Simulation summary

* O vacancy near the interfaces of HfO2 over SiO2 on Si(001), 3.6 Å into the amorphous HfO2 from interface 3, the second interface of SiO2 with HfO2, at a site bonded to 3 Hf: HSE06 (remark: one site in one model; shallow levels aren't counted; a lower structure may be missing) stable charge state at the Si VBM 2 e, most stable charge state for a Fermi level at the Si conduction-band edge 0.00 e
* B on Si's site near the interface of SiO2 on Si(001), 0.6 Å into the Si from interface 1: HSE06 (remark: one site in one model; shallow levels aren't counted) stable charge state at the Si VBM 0.00 e, most stable charge state for a Fermi level at the Si conduction-band edge -1 e